According to r²SCAN, AgFe4MnSe8 [F-43m] (remark: not the ground state) has a formation energy of -0.3 eV per atom.
At the r²SCAN level, La2YIn3S6 [C2/m] shows a formation energy of -1.6 eV per atom.